A15 Nb3Si (space group Pm-3n) by r2SCAN, with the LDA for the positron → perfect-crystal positron annihilation lifetime 123 ps
Gd2Si (space group I4/mcm, #140) by r2SCAN, with the LDA for the positron → perfect-crystal positron annihilation lifetime 187 ps
rhodarsenide (Rh2As) by r2SCAN, with the LDA for the positron → perfect-crystal positron annihilation lifetime 111 ps
bct Sn (space group I4/mmm, #139) by r2SCAN, with the LDA for the positron → perfect-crystal positron annihilation lifetime 193.1 ps